First-principles data

aqueous-phase complexation of [CoCl4(H2O)2]⁻ with Cl⁻ yielding [CoCl5(H2O)]²⁻ and H2O by ωB97M-V/SMD//B3LYP-D4 with 12 explicit outer waters (remark: this method missed its lab check; the method's mean absolute error on like measurements is 1.8 log units; a closed shell was kept, though an open one is lower; a species may have a lower form) → binding constant expressed as log10 K at 25 °C -5.7, standard reaction Gibbs energy at 25 °C 32.7 kJ/mol
the aqueous equilibrium [Pb(H2O)6]²⁺ + CH2N5⁻ ⇌ [Pb(CH2N5)(H2O)4]⁺ + 2 H2O, ligand, in any protonation state: 5-aminotetrazolate by PBE0-D3(BJ)/SMD//B3LYP-D4 with no outer waters (remark: the same calculation in ωB97M-V/SMD missed its lab check; the method's mean absolute error on like measurements is 8.8 log units) → binding constant expressed as log10 K at 25 °C 7.1
displacement of 2 H2O from [Sn(H2O)5]²⁺(aq) by C6H4N3⁻(aq) to form [Sn(C6H5N3)(OH)(H2O)2]⁺(aq), ligand, in any protonation state: benzotriazole by LC-ωPBE-D3(BJ)/SMD//B3LYP-D4 with no outer waters (remark: the same calculation in ωB97M-V/SMD missed its lab check; the method's mean absolute error on like measurements is 8.8 log units) → binding constant expressed as log10 K at 25 °C 13.2
aqueous ligand exchange [Sc(H2O)7]³⁺ + C2H6O7P2²⁻ → [Sc(C2H6O7P2)(H2O)5]⁺ + 2 H2O, ligand, in any protonation state: 1-hydroxyethane-1,1-diphosphonate by LC-ωPBE-D3(BJ)/SMD//B3LYP-D4 with no outer waters (remark: the same calculation in ωB97M-V/SMD missed its lab check; the method's mean absolute error on like measurements is 8.8 log units) → binding constant expressed as log10 K at 25 °C 23.2